| crystal | case | method | remark | quadrupole coupling C_Q of ⁷¹Ga [MHz] | field-gradient asymmetry η |
|---|---|---|---|---|---|
| InGaZnO<sub>4</sub> in the amorphous phase | Ga atom (bonded to 4 O; 2.94 Å from the defect) at interstitial H (charge +1; as a hydroxyl; nearest metals Ga at 2.3 Å, In at 2.6 Å, Ga at 2.6 Å, Zn at 2.7 Å and Ga at 2.9 Å) | DFT (r2SCAN) | such values missed their lab check; a learned potential made the glass | -16.3 | 0.28 |